Simulation summary

Q: What does r2SCAN+rVV10 give for an NbOI2-type monolayer of NbOCl2 (at +2% biaxial strain, in a form with no polar shift, on the polar form's lattice) (remark: not checked against measurements)?
A: The energy relative to the polar phase is 155.67 meV per 8-atom cell.

Task: estimate the DFT-PBEsol result for an NbOI2-type monolayer of NbOBr2 (at -2% biaxial strain, in a form with no polar shift, on the polar form's lattice) (remark: not checked against measurements; it has no polar well).
Answer: energy relative to the polar phase 0.0 meV per 8-atom cell

Q: What does r2SCAN+rVV10 give for an NbOI2-type monolayer of NbOI2 (in a form that is antipolar, with alternate rows of cells reversed, on the polar form's lattice) (remark: not checked against measurements)?
A: The energy relative to the polar phase is 0.1 meV per 8-atom cell.